Sr<sub>2</sub>PdCu<sub>4</sub>Sb<sub>3</sub> [No. 21], Bi<sub>Sb</sub> (4-fold site), 1-in-9 replacement; LDA; density of electronic states g(E) within roughly 0.4 eV on either side of the Fermi level: 0.291 states/eV per atom